1. am-InGaZnO$_4$, O atom (bonded to 2 In and 2 Zn; 3.84 Å from the defect) at an O vacancy (charge +2; the missing O was bonded to 1 In, 1 Ga and 2 Zn; nearest metals Zn at 2.2 Å, Zn at 2.4 Å, In at 2.4 Å, Ga at 3.0 Å and In at 3.6 Å): LAK on r²SCAN geometries (remark: such values missed their lab check; a learned potential made the glass; includes a lasting rearrangement of the glass) ¹⁷O quadrupole coupling C_Q (eQV_zz/h) 2.15 MHz